- WTi2C2Si (space group No. 156): r2SCAN meta-GGA DOS near EF (about ±0.4 eV) 0.377 states/eV per atom
- HfFe4Al8 (space group No. 139), Pb-for-Al substitution (12-fold site), 1 out of 32: r2SCAN meta-GGA DOS near EF (about ±0.4 eV) 0.446 states/eV per atom, spin polarisation in the vicinity of the Fermi level -22.25 %, total spin moment per cell 25.89 μB, highest spin moment of any atom 2.002 μB
- Y3Rh4In7 (space group No. 2), neutral Rh-on-In antisite (site 2 of 4), 28-atom simulation cell: DFT (PBEsol) DOS near EF (about ±0.4 eV) 0.581 states/eV per atom
- Pt4SSe6Te (space group No. 8), neutral Se monovacancy (site 4 of 6), 24-atom simulation cell: HSE06 hybrid DFT DOS near EF (about ±0.4 eV) 0.210 states/eV per atom
- ScPdCu (space group No. 63), neutral Pd-on-Cu antisite, 36-atom simulation cell: HSE06 hybrid DFT DOS near EF (about ±0.4 eV) 0.499 states/eV per atom
- Ta4NbW11 (space group No. 115), neutral W monovacancy (site 3 of 7), 32-atom simulation cell: r2SCAN+SOC DOS near EF (about ±0.4 eV) 0.553 states/eV per atom
- V4GaSiN2 (space group No. 187): DFT (PBEsol) DOS near EF (about ±0.4 eV) 0.754 states/eV per atom
- V3Ir2 (space group Fmmm): r2SCAN meta-GGA DOS near EF (about ±0.4 eV) 0.858 states/eV per atom
- LaZnAl (space group No. 44), neutral La monovacancy (site 2 of 2), 24-atom simulation cell: DFT (PBEsol) (remark: doubtful: the average over energy may be far from the value at the Fermi level itself, and can even change the other way) DOS near EF (about ±0.4 eV) 0.590 states/eV per atom
- Ba2IrGaN (space group No. 123), Cs-for-Ba substitution, 1 out of 12: r2SCAN+SOC DOS near EF (about ±0.4 eV) 0.586 states/eV per atom
- MnN (space group I4/mmm): rMS-RPBEl DOS near EF (about ±0.4 eV) 0.344 states/eV per atom, highest spin moment of any atom 3.238 μB; vs measured: MnN (θ, tetragonally distorted rocksalt, I4/mmm): ordered moment = 3.3 μB (for Mn, 298 K, neutron powder diffraction)
- Pt2Pd (space group No. 139), neutral Pt monovacancy, 27-atom simulation cell: DFT (PBEsol) DOS near EF (about ±0.4 eV) 1.500 states/eV per atom
- MgSc3Pt2 (space group Pmc21): MS-PBEl DOS near EF (about ±0.4 eV) 0.812 states/eV per atom
- V6IrGa (space group No. 200), Ge-for-Ga substitution, 1 out of 4: HSE06 hybrid DFT DOS near EF (about ±0.4 eV) 0.634 states/eV per atom
- delta-MoN (space group P63mc): HSE06 hybrid DFT DOS near EF (about ±0.4 eV) 0.274 states/eV per atom
- NiCuS4, Cl-for-S substitution (site 2 of 2) in a sheet, 1 out of 24: AM05 DOS near EF (about ±0.4 eV) 0.466 states/eV per atom
- Ta2Si (space group I4/mcm), Cr substituting for Si, 1 in 8: r2SCAN-L DOS near EF (about ±0.4 eV) 0.636 states/eV per atom
- Sr2MgGa3Al4 (space group No. 21), Li-for-Ga substitution (5-fold site), 1 out of 9: v2-sregTM DOS near EF (about ±0.4 eV) 0.291 states/eV per atom
- HfNbMo2N4 (space group No. 156): HSE06 hybrid DFT DOS near EF (about ±0.4 eV) 0.401 states/eV per atom
- Rh6SnSb (space group No. 225), neutral Rh monovacancy, 32-atom simulation cell: r2SCAN meta-GGA DOS near EF (about ±0.4 eV) 0.956 states/eV per atom
- 2Ha-tantalum(IV) selenide, Sn-for-Se substitution, 1 out of 16: HSE03 (remark: doubtful: the cells may differ in a second way, such as a distortion that only some of them made, so their differences needn't come from the stated change) DOS near EF (about ±0.4 eV) 0.464 states/eV per atom
- Hf2FePdCu2Al2 (space group No. 25), Au-for-Pd substitution, 1 out of 4: r2SCAN+rVV10 DOS near EF (about ±0.4 eV) 0.403 states/eV per atom, total spin moment per cell 0.000 μB, highest spin moment of any atom 1.971 μB
- La6NbO12 (space group R-3), Se substituting for O (next to 4 La), 8.33% Se: HSEsol+SOC DOS near EF (about ±0.4 eV) 0.132 states/eV per atom
- Hf4Co7Ge6 (space group No. 229), Ta-for-Hf substitution, 1 out of 8: r2SCAN meta-GGA DOS near EF (about ±0.4 eV) 0.545 states/eV per atom
- Ta3W (space group No. 166): r2SCAN meta-GGA DOS near EF (about ±0.4 eV) 1.005 states/eV per atom
- Sc4GeCBi (space group P21/m), neutral Ge interstitial, 28-atom cell: r2SCAN+D3(BJ) DOS near EF (about ±0.4 eV) 0.450 states/eV per atom
- Ca3Pd9B2Ge (space group P-3m1), Al substituting for B, 1 in 4: HSE06 hybrid DFT DOS near EF (about ±0.4 eV) 0.274 states/eV per atom
- Hf4ZrSTe9 (space group No. 8): r2SCAN+D3(BJ)-ATM DOS near EF (about ±0.4 eV) 0.192 states/eV per atom
- La3Ag2NiSn3 (space group No. 189): BEEF-vdW DOS near EF (about ±0.4 eV) 0.712 states/eV per atom
- ordered Ta0.8Nb0.2W (space group No. 123): DFT (PBEsol) DOS near EF (about ±0.4 eV) 0.727 states/eV per atom
- Mg3Y3PtCuZn (space group No. 143), neutral Mg monovacancy, 27-atom simulation cell: r2SCAN meta-GGA DOS near EF (about ±0.4 eV) 0.750 states/eV per atom
- Co2In2SnBi (space group No. 8): DFT-LDA DOS near EF (about ±0.4 eV) 0.797 states/eV per atom